{"formula": "Mo₃Al", "sg": "Pm3̄n, No. 223", "case": "interstitial aluminum (Alᵢ)", "xc": "r2SCAN meta-GGA", "remark": "this method missed its lab check on diffusion in compounds", "migration barrier [eV]": 0.17, "activation energy of diffusion, formation plus migration (stoichiometric crystal at 300 °C) [eV]": 7.33}
{"formula": "bixbyite indium oxide", "case": "diffusion of interstitial gold, path: the lowest for long-range travel, charge +1", "xc": "HSE06 hybrid DFT", "remark": "not checked against measurements", "migration barrier [eV]": 0.95, "migration volume (positive if pressure raises the barrier) [Å³]": 4.2, "slope of the migration barrier with tensile biaxial strain in the (001) plane (minimum over orientations) [meV/%]": -106, "slope of the migration barrier with tensile biaxial strain in the (001) plane (maximum over orientations) [meV/%]": 11, "slope of the migration barrier with tensile strain under uniaxial stress along [110] (minimum over orientations) [meV/%]": -82, "slope of the migration barrier with tensile strain under uniaxial stress along [110] (maximum over orientations) [meV/%]": 50}
{"formula": "Al₈Mo₃", "sg": "C2/m, No. 12", "case": "Al–Mo vacancy pair, angle between the a and c axes of 101°", "xc": "r2SCAN meta-GGA", "remark": "this method missed its lab check on diffusion in compounds; a lower path may exist; uses lower magnetic states in which it wasn't relaxed", "migration barrier (along b) [eV]": 3.26, "activation energy of diffusion, formation plus migration (along b, stoichiometric crystal at 300 °C) [eV]": 6.39, "migration barrier counted from the lowest metastable state on its path (along b) [eV]": 2.81, "migration barrier (along c) [eV]": 3.78, "activation energy of diffusion, formation plus migration (along c, stoichiometric crystal at 300 °C) [eV]": 6.91, "migration barrier counted from the lowest metastable state on its path (along c) [eV]": 3.42}
{"formula": "tungsten carbide (WC)", "sg": "P6̄m2, No. 187", "case": "ruthenium diffusion by exchange with a vacancy, substitutional on the W site, paired with V_W", "xc": "r2SCAN meta-GGA", "remark": "not checked against measurements; activation energies built on it missed their lab check", "migration barrier (within the (001) plane) [eV]": 4.23, "upper bound on the migration barrier (in all three dimensions) [eV]": 4.28, "top of the highest hop in which the guest moves (above the lowest guest-vacancy pair) [eV]": 4.23}
{"formula": "Zr adatom on the Al/Zr-terminated (111) surface of CrB-type ZrAl", "case": "non-reconstructed surface, lowest-γ termination", "xc": "RPBE", "remark": "the same calculation in r2SCAN missed its lab check on pure metals' adatoms; uses lower magnetic states in which it wasn't relaxed", "migration barrier (along [10-1]) [eV]": 0.53, "activation energy of diffusion, formation plus migration (along [10-1], stoichiometric crystal at 300 °C) [eV]": 1.64, "migration barrier (across [10-1]) [eV]": 1.30, "activation energy of diffusion, formation plus migration (across [10-1], stoichiometric crystal at 300 °C) [eV]": 2.41}
{"formula": "diffusion of the Al self-interstitial along the Σ9 (221)[1-10] symmetric tilt grain boundary in CsCl-type RuAl", "xc": "RPBE", "remark": "not checked against measurements", "migration barrier (along [11-4]) [eV]": 3.36}
{"formula": "Si vacancy on the Si-terminated C49-TiSi₂(110) surface", "case": "terminating atoms displaced, lowest energy found at the periodicity of the truncated bulk", "xc": "DFT (PBEsol)", "remark": "the same calculation in r2SCAN missed its lab check on pure metals' adatoms; a lower path may exist; this form of the face wouldn't be stable in equilibrium", "migration barrier (across [001]) [eV]": 1.00}
{"formula": "Pd₂Al₃", "sg": "P3̄m1, No. 164", "case": "Pd–Al vacancy pair", "xc": "r2SCAN meta-GGA", "remark": "this method missed its lab check on diffusion in compounds; a lower path may exist", "migration barrier (in the basal plane) [eV]": 1.31, "activation energy of diffusion, formation plus migration (in the basal plane, stoichiometric crystal at 300 °C) [eV]": 4.10, "migration barrier (along c) [eV]": 1.59, "activation energy of diffusion, formation plus migration (along c, stoichiometric crystal at 300 °C) [eV]": 4.37}
{"formula": "niobium disilicide (NbSi₂)", "sg": "P6₂22, No. 180", "case": "interstitial niobium (Nbᵢ)", "xc": "DFT (PBEsol)", "remark": "the same calculation in r2SCAN missed its lab check on diffusion in compounds; a lower path may exist", "migration barrier (in the basal plane) [eV]": 1.10, "activation energy of diffusion, formation plus migration (in the basal plane, stoichiometric crystal at 300 °C) [eV]": 6.98}
{"formula": "silver (Ag)", "case": "diffusion of interstitial fluorine, path: the lowest for long-range travel", "xc": "DFT (PBEsol)", "migration barrier [eV]": 0.30}
{"formula": "copper (Cu)", "sg": "Fm3̄m, No. 225", "case": "copper vacancy hopping, native-atom diffusion, not impurity diffusion", "xc": "PBEsol on r2SCAN geometries", "remark": "not checked against measurements", "migration barrier (in all three dimensions) [eV]": 0.82}
{"formula": "ordered Hf₀.₅Zr₀.₅O₂", "sg": "Pc, No. 7", "case": "diffusion of interstitial fluorine, an ordered alloy, path: the lowest for long-range travel along one line, charge -1", "xc": "DFT (PBEsol)", "remark": "not checked against measurements", "migration barrier [eV]": 0.78}
{"formula": "pentamolybdenum trisilicide (Mo₅Si₃)", "sg": "I4/mcm, No. 140", "case": "interstitial molybdenum (Moᵢ)", "xc": "DFT (PBEsol)", "remark": "the same calculation in r2SCAN missed its lab check on diffusion in compounds; its lowest form is Mo on Si's site plus Si interstitial", "migration barrier (in the basal plane) [eV]": 1.24, "activation energy of diffusion, formation plus migration (in the basal plane, stoichiometric crystal at 300 °C) [eV]": 6.83, "saddle-point energy relative to the unreconstructed defect (in the basal plane) [eV]": 0.64, "migration barrier (along c) [eV]": 1.43, "activation energy of diffusion, formation plus migration (along c, stoichiometric crystal at 300 °C) [eV]": 7.02, "migration barrier counted from the lowest metastable state on its path (along c) [eV]": 0.83}
{"formula": "baddeleyite (zirconia)", "case": "diffusion of interstitial beryllium, path: the lowest for long-range travel along one line, charge +2", "xc": "HSE06 hybrid DFT", "remark": "not checked against measurements", "migration barrier [eV]": 0.57, "migration volume (positive if pressure raises the barrier) [Å³]": 2.7, "slope of the migration barrier with tensile biaxial strain in the (001) plane [meV/%]": 6, "slope of the migration barrier with tensile strain under uniaxial stress along [100] [meV/%]": -33}
{"formula": "wurtzite AlN", "sg": "P63mc", "case": "Cl migration by the interstitial mechanism, path: the lowest for long-range travel, charge +1", "xc": "HSE06 hybrid DFT", "remark": "not checked against measurements", "migration barrier [eV]": 1.57, "migration volume (positive if pressure raises the barrier) [Å³]": 1.5, "slope of the migration barrier with tensile biaxial strain in the (001) plane [meV/%]": -259, "slope of the migration barrier with tensile strain under uniaxial stress along [100] (minimum over orientations) [meV/%]": -124, "slope of the migration barrier with tensile strain under uniaxial stress along [100] (maximum over orientations) [meV/%]": -29}
{"formula": "titanium silicon carbide (Ti₃SiC₂)", "sg": "P6₃/mmc, No. 194", "case": "tungsten diffusion by exchange with a vacancy, substitutional on the Si site, paired with V_Si", "xc": "HSE06 on r2SCAN geometries", "remark": "not checked against measurements; a hybrid on so coarse a k-mesh is unreliable in a metal; activation energies built on it missed their lab check", "migration barrier (within the (001) plane) [eV]": 1.43, "top of the highest hop in which the guest moves (above the lowest guest-vacancy pair) [eV]": 1.43}
{"formula": "Si monovacancy on the Si termination of CuAl₂-type Ta₂Si(211)", "case": "terminating atoms displaced, lowest energy found at the periodicity of the truncated bulk", "xc": "r2SCAN meta-GGA", "remark": "this method missed its lab check on pure metals' adatoms; this form of the face wouldn't be stable in equilibrium", "migration barrier (along [-111]) [eV]": 1.43, "activation energy of diffusion, formation plus migration (along [-111], stoichiometric crystal at 300 °C) [eV]": 1.76, "migration barrier (across [-111]) [eV]": 2.66, "activation energy of diffusion, formation plus migration (across [-111], stoichiometric crystal at 300 °C) [eV]": 2.99}
{"formula": "W", "sg": "Im-3m", "case": "Li migration by the vacancy mechanism, on W's site, paired with a vacancy of W", "xc": "PBEsol on r2SCAN geometries", "remark": "not checked against measurements", "migration barrier (in all three dimensions) [eV]": 1.74, "top of the highest hop in which the guest moves (above the lowest guest-vacancy pair) [eV]": 0.53, "solute-vacancy binding energy (positive if they attract) [eV]": -0.03}
{"formula": "diffusion of the Si vacancy along the (011) twin boundary in MnP-type NiSi", "xc": "DFT (PBEsol)", "remark": "not checked against measurements", "migration barrier (along [100]) [eV]": 0.90, "migration barrier (along [01-1]) [eV]": 1.13, "migration barrier in the easiest direction minus the bulk's [eV]": -0.05, "migration barrier in the easiest direction minus the bulk's, plus the segregation energy [eV]": -0.34}
{"formula": "monoclinic HfO2", "sg": "P21/c", "case": "F migration by the vacancy mechanism, path: the lowest for long-range travel within one plane, on O's site, paired with a vacancy of O, charge +3", "xc": "DFT (PBEsol)", "remark": "the pair may not be bound; not checked against measurements", "migration barrier [eV]": 1.36}
{"formula": "alpha-quartz SiO2", "sg": "P3221", "case": "F migration by the interstitial mechanism, path: the lowest for long-range travel along one line, charge -1", "xc": "HSE06 hybrid DFT", "remark": "not checked against measurements", "migration barrier [eV]": 0.30}